DFT results

α-aluminum oxide (R-3c, No. 167), scandium dopant on an aluminum site, charge +1, spin 1/2, about C1 symmetry, nucleus: Al with 6 O at 1.82 to 2.01 Å, 2.01 Å from the atom with the most spin by HSE06 (remark: the isotropic part lacks core polarization) → principal ²⁷Al hyperfine value (smallest in size) -7.49 MHz, principal ²⁷Al hyperfine value (middle in size) -9.38 MHz, principal ²⁷Al hyperfine value (largest in size) -9.85 MHz